The reaction Si-N + CH3OH → Si-OCH3 + H-N of one molecule with one Si-N bond in a-SiCN:H (39 at.% H, Si36N22C28H54) (at one 1.72 Å bond picked as typical, with the attacked Si bonded to 2 N and 2 C, and the leaving N to 3 Si at angles of 113° and 121° to the bond, at the transition state) was studied in r2SCAN+rVV10 (remark: the glass is a bond-switching model; the attacked bond doesn't fully break), where its QTAIM charge of the attacked Si center equals 2.94 e, its atoms-in-molecules (AIM) net charge of the leaving nitrogen equals -2.13 e, its Bader charge of the molecule-derived O equals -1.28 e and its net Bader charge on the transferring H equals 0.52 e.